With transition-state theory on rev-vdW-DF2//r²SCAN+rVV10, we obtain for the reaction [C2H3O2]* + Ru(EtCp)2 → EtCp* + [C2H3O2]Ru(EtCp) (Ru(EtCp)2 = bis(ethylcyclopentadienyl)ruthenium) at a full inhibitor layer of acetic acid (bound by AcOH + NH2* → C2H3O2* + NH3; 4.3 per nm²), less one molecule per cell, on amorphous Si3N4 with 4.3×10¹⁴ cm⁻² NH2 and 4.3×10¹⁴ cm⁻² NH (supercell area 1.16 nm², p_gas = 10 Pa) (remark: not checked against measurements; from a constrained structure, not a true saddle; its edge-sharing tetrahedra may be unusually reactive; one patch of a glass that a learned potential made; the final products' energy is unknown; the slab has a lower form; with estimated vibrations) a log10 of the net rate per site in s⁻¹, ignoring competing reactions (150 °C) of -52.9, a log10 of the net rate per site in s⁻¹, ignoring competing reactions (250 °C) of -43.1 and a log10 of the net rate per site in s⁻¹, ignoring competing reactions (350 °C) of -36.4.
With transition-state theory on optB88-vdW//r²SCAN+rVV10, we obtain for the reaction [S]* + Mo(C6H6)2 → [S]Mo(C6H6)* + C6H6 at a full inhibitor layer of butanethiol (bound by BuSH → C4H9* + S* + ½ H2; 2.7 per nm²) on clean (110) surface of tungsten (supercell area 1.48 nm², p_gas = 10 Pa) (remark: not checked against measurements; a structure isn't fully relaxed; an unconfirmed saddle; with estimated vibrations) a log10 of the net rate per site in s⁻¹, ignoring competing reactions (150 °C) of -15.1, a log10 of the net rate per site in s⁻¹, ignoring competing reactions (250 °C) of -12.3 and a log10 of the net rate per site in s⁻¹, ignoring competing reactions (350 °C) of -10.4.
Calculations on the reaction [C6H5O]* + MoCl5 → Cl* + [C6H5O]MoCl4 at a full inhibitor layer of phenol (bound by phenol + OH* → C6H5O* + H2O; 3.6 per nm²) on amorphous Al2O3 with 7.2 OH per 100 Å² of surface (supercell area 1.11 nm², p_gas = 10 Pa) with transition-state theory on rev-vdW-DF2//r²SCAN+rVV10 (remark: not checked against measurements; from a constrained structure, not a true saddle; one patch of a glass that a learned potential made; the constraint may raise the top; the products lie above the transition state; the slab has a lower form; with estimated vibrations) yield a log10 of the net rate per site in s⁻¹, ignoring competing reactions (250 °C) of -6.7, a log10 of the net rate per site in s⁻¹, ignoring competing reactions (400 °C) of -5.7 and a log10 of the net rate per site in s⁻¹, ignoring competing reactions (550 °C) of -5.1.
With transition-state theory on r²SCAN+rVV10, we obtain for the reaction SiMe3(OMe) → C4H11OSi* + H* (by C-H scission, with the H going to the surface's N; SiMe3(OMe) = methoxytrimethylsilane) on clean TiN(100) surface (supercell area 1.16 nm², p_gas = 10 Pa) (remark: this method missed its lab check on sticking probabilities; the product can fall back, so it assumes a further step that takes 1 s; with estimated vibrations) a log10 of the net rate per site in s⁻¹, ignoring competing reactions (150 °C) of -11.9, a log10 of the net rate per site in s⁻¹, ignoring competing reactions (250 °C) of -12.5, a log10 of the net rate per site in s⁻¹, ignoring competing reactions (350 °C) of -12.8 and a log10 of the net rate per site in s⁻¹, ignoring competing reactions (450 °C) of -13.0.
Calculations on the reaction MoF6 → MoF5* + F* at a full inhibitor layer of butylphosphonic acid (bound by BuPO3H2 + OH* → PC4H10O3* + H2O; 3.4 per nm²) on amorphous SiO2 with 4.1 OH per 100 Å² of surface (supercell area 1.45 nm², p_gas = 10 Pa) with transition-state theory on rev-vdW-DF2//r²SCAN+rVV10 (remark: not checked against measurements; an unconfirmed saddle; one patch of a glass that a learned potential made; the product can fall back, so it assumes a further step that takes 1 s; the slab has a lower form; with estimated vibrations) yield a log10 of the net rate per site in s⁻¹, ignoring competing reactions (250 °C) of -19.1, a log10 of the net rate per site in s⁻¹, ignoring competing reactions (400 °C) of -17.6 and a log10 of the net rate per site in s⁻¹, ignoring competing reactions (550 °C) of -16.6.
With transition-state theory on optB88-vdW//r²SCAN+rVV10, we obtain for the reaction [C4H10O3P]* + Mo(PhEt)2 → [C4H10O3P]Mo(PhEt)* + PhEt (Mo(PhEt)2 = bis(ethylbenzene)molybdenum) at a full inhibitor layer of butylphosphonic acid (bound by BuPO3H2 → PC4H10O3* + ½ H2; 5.9 per nm²) on clean (110) surface of molybdenum (supercell area 1.54 nm², p_gas = 10 Pa) (remark: not checked against measurements; a structure isn't fully relaxed; from a constrained structure, not a true saddle; the final products' energy is unknown; with estimated vibrations) a log10 of the net rate per site in s⁻¹, ignoring competing reactions (150 °C) of -79.1, a log10 of the net rate per site in s⁻¹, ignoring competing reactions (250 °C) of -64.4 and a log10 of the net rate per site in s⁻¹, ignoring competing reactions (350 °C) of -54.4.
With transition-state theory on optB88-vdW//r²SCAN+rVV10, we obtain for the reaction [C3H7O]* + HfCp(NMe2)3 → NMe2* + [C3H7O]Hf(C5H5)(NMe2)2 (HfCp(NMe2)3 = (cyclopentadienyl)tris(dimethylamido)hafnium) at a full inhibitor layer of isopropanol (bound by iPrOH + OH* → C3H7O* + H2O; 5.0 per nm²) on amorphous HfO2 with 6.7 OH per 100 Å² of surface (supercell area 1.19 nm², p_gas = 10 Pa) (remark: not checked against measurements; from a constrained structure, not a true saddle; one patch of a glass that a learned potential made; the final products' energy is unknown; with estimated vibrations) a log10 of the net rate per site in s⁻¹, ignoring competing reactions (150 °C) of -54.9, a log10 of the net rate per site in s⁻¹, ignoring competing reactions (250 °C) of -45.8 and a log10 of the net rate per site in s⁻¹, ignoring competing reactions (350 °C) of -39.6.
Calculations on the reaction O-H* + MoO2Cl2 → O-MoO2Cl* + HCl at a full inhibitor layer of acetic acid (bound by AcOH + OH* → C2H3O2* + H2O; 4.5 per nm²), less one molecule per cell, on hydroxylated monoclinic ZrO2(-111) with 4.5 bridging OH nm⁻² (supercell area 1.33 nm², p_gas = 10 Pa) with transition-state theory on HSE06-D3(BJ)//r²SCAN+rVV10 (remark: not checked against measurements; with estimated vibrations) yield a log10 of the net rate per site in s⁻¹, ignoring competing reactions (250 °C) of 1.4, a log10 of the net rate per site in s⁻¹, ignoring competing reactions (400 °C) of 3.8 and a log10 of the net rate per site in s⁻¹, ignoring competing reactions (550 °C) of 3.8.
Calculations on the reaction Ru(dmbd)(CO)3 → Ru(dmbd)(CO)2* + CO* (Ru(dmbd)(CO)3 = tricarbonyl(2,3-dimethylbutadiene)ruthenium) at a full inhibitor layer of acetylacetone (enol) (bound by Hacac → C5H7O2* + ½ H2; 2.5 per nm²) on clean (0001) surface of ruthenium (supercell area 1.57 nm², p_gas = 10 Pa) with transition-state theory on r²SCAN+rVV10 (remark: not checked against measurements; from a constrained structure, not a true saddle; the inhibitors move aside, over an unknown barrier; the top may be a constrained point on the way into the layer; with estimated vibrations) yield a log10 of the net rate per site in s⁻¹, ignoring competing reactions (150 °C) of -15.6, a log10 of the net rate per site in s⁻¹, ignoring competing reactions (250 °C) of -13.1 and a log10 of the net rate per site in s⁻¹, ignoring competing reactions (350 °C) of -11.3.
Calculations on the reaction MoCl5 → MoCl4* + Cl* at a full inhibitor layer of 3-hexyne (bound by hexyne → C6H9* + ½ H2; 3.4 per nm²), less one molecule per cell, on bare Co(0001) (1.47 nm² cell, gas at 10 Pa) with transition-state theory on rev-vdW-DF2//r²SCAN+rVV10 (remark: not checked against measurements; its electronic state is in doubt; no saddle was found; the product can fall back, so it assumes a further step that takes 1 s; the products lie above the transition state; with estimated vibrations) yield a log10 of the net rate per site in s⁻¹, ignoring competing reactions (250 °C) of 0.0, a log10 of the net rate per site in s⁻¹, ignoring competing reactions (400 °C) of 0.0 and a log10 of the net rate per site in s⁻¹, ignoring competing reactions (550 °C) of -0.4.
Calculations on the reaction O-H* + MoO2Cl2 → O-MoO2Cl* + HCl at a full inhibitor layer of acetic acid (bound by AcOH + OH* → C2H3O2* + H2O; 3.4 per nm²), less one molecule per cell, on amorphous WO3 with 4.1 OH per nm² (a model of tungsten's native oxide) (1.46 nm² cell, gas at 10 Pa) with transition-state theory on optB88-vdW//r²SCAN+rVV10 (remark: not checked against measurements; a structure isn't fully relaxed; one patch of a glass that a learned potential made; with estimated vibrations) yield a log10 of the net rate per site in s⁻¹, ignoring competing reactions (250 °C) of -0.7, a log10 of the net rate per site in s⁻¹, ignoring competing reactions (400 °C) of -0.6 and a log10 of the net rate per site in s⁻¹, ignoring competing reactions (550 °C) of -0.5.
Calculations on the reaction O-H* + MoO2Cl2 → O-MoOCl2(OH)* at a full inhibitor layer of acetic acid (bound by AcOH + OH* → C2H3O2* + H2O; 3.9 per nm²), less one molecule per cell, on amorphous Ta2O5 with 4.7 OH per 100 Å² of surface (supercell area 1.27 nm², p_gas = 10 Pa) with transition-state theory on r²SCAN+rVV10 (remark: not checked against measurements; from a constrained structure, not a true saddle; one patch of a glass that a learned potential made; other bonds change too; the product can fall back, so it assumes a further step that takes 1 s; the slab has a lower form; with estimated vibrations) yield a log10 of the net rate per site in s⁻¹, ignoring competing reactions (250 °C) of -5.7, a log10 of the net rate per site in s⁻¹, ignoring competing reactions (400 °C) of -5.4 and a log10 of the net rate per site in s⁻¹, ignoring competing reactions (550 °C) of -6.9.
Calculations on the reaction O-H* + SiMe3(NMe2) → O-SiMe3* + HNMe2 (SiMe3(NMe2) = (dimethylamino)trimethylsilane) on Si(100)-(2×1) surface with one OH and one H per dimer and all OH groups aligned on one side of the row (supercell area 1.18 nm², p_gas = 10 Pa) with transition-state theory on rev-vdW-DF2//r²SCAN+rVV10 (remark: this method missed its lab check on sticking probabilities) yield a log10 of the net rate per site in s⁻¹, ignoring competing reactions (150 °C) of -1.0, a log10 of the net rate per site in s⁻¹, ignoring competing reactions (250 °C) of -1.3, a log10 of the net rate per site in s⁻¹, ignoring competing reactions (350 °C) of -1.5 and a log10 of the net rate per site in s⁻¹, ignoring competing reactions (450 °C) of -1.6.
Calculations on the reaction C3H9OSi* + H2 → C3H10OSi + H* at a full inhibitor layer of (dimethylamino)trimethylsilane (bound by SiMe3(NMe2) + H* → SiC3H9* + C2H7N; 3.4 per nm²) on amorphous TiO2 with 4.1 OH per 100 Å² of surface (supercell area 1.46 nm², p_gas = 10 Pa) with transition-state theory on r²SCAN+rVV10 (remark: this method missed its lab check on layers' densities and losses; one patch of a glass that a learned potential made) yield a log10 of the net rate per site in s⁻¹, ignoring competing reactions (150 °C) of -18.5, a log10 of the net rate per site in s⁻¹, ignoring competing reactions (250 °C) of -13.8, a log10 of the net rate per site in s⁻¹, ignoring competing reactions (350 °C) of -10.9 and a log10 of the net rate per site in s⁻¹, ignoring competing reactions (450 °C) of -9.0.
Calculations on the reaction [C4H9O3P]H* + MoO2Cl2 → [C4H9O3P]MoO2Cl* + HCl at a full inhibitor layer of butylphosphonic acid (bound by BuPO3H2 + OH* → PC4H10O3* + H2O; 3.4 per nm²), less one molecule per cell, on amorphous MoO3 slab with a surface OH density of 4.1 per nm², modeling the native oxide on molybdenum (supercell area 1.46 nm², p_gas = 10 Pa) with transition-state theory on HSE06-D3(BJ)//r²SCAN+rVV10 (remark: not checked against measurements; a structure isn't fully relaxed; from a constrained structure, not a true saddle; one patch of a glass that a learned potential made; the reference layer relaxed to a lower form; with estimated vibrations) yield a log10 of the net rate per site in s⁻¹, ignoring competing reactions (250 °C) of -0.2, a log10 of the net rate per site in s⁻¹, ignoring competing reactions (400 °C) of -0.4 and a log10 of the net rate per site in s⁻¹, ignoring competing reactions (550 °C) of -0.5.
Calculations on the reaction Ru(tmm)(CO)3 → Ru(CO)3* + tmm* (Ru(tmm)(CO)3 = tricarbonyl(trimethylenemethane)ruthenium) on clean (001) surface of C54-TiSi2 (supercell area 1.57 nm², p_gas = 10 Pa) with transition-state theory on optB88-vdW//r²SCAN+rVV10 (remark: r2SCAN+rVV10 missed its lab check on sticking probabilities; from a constrained structure, not a true saddle; the slab has a lower form; with estimated vibrations) yield a log10 of the net rate per site in s⁻¹, ignoring competing reactions (150 °C) of 4.2, a log10 of the net rate per site in s⁻¹, ignoring competing reactions (250 °C) of 4.2, a log10 of the net rate per site in s⁻¹, ignoring competing reactions (350 °C) of 4.1 and a log10 of the net rate per site in s⁻¹, ignoring competing reactions (450 °C) of 4.1.